Calculated properties

Q: What does B3LYP-D4/C-PCM give for the aqueous cleavage of the Zn-O bond of Zn(OH)(H2O)2-OSn(OH)3 (a cluster model of an oxide of In, Ga, Zn or Sn, such as IGZO or ITO) by water (3 further explicit waters, in pure water, hydrolysis) (remark: this method missed its lab check; the metal has fewer neighbors than in many solids, so may react far more easily than its film; the metal may hold too few waters; ωB97M-V's barriers on metals are below measured ones; forms with a further bridge, which can be much lower, were left out)?
A: The Gibbs free energy increase at 25 °C between the two points that define the ωB97M-V barrier is 32.6 kJ/mol.

Q: What does HSE06 (relaxed in HSE06) give for oxygen vacancy in amorphous indium–zinc oxide (In:Zn atomic ratio 1:3) (mean across samples, EF at CBM, reservoir ½O2) (remark: a learned potential made the glass; not checked against measurements)?
A: The formation energy of the most stable site plus percolation barrier for migration, charge +2 is 3.10 eV.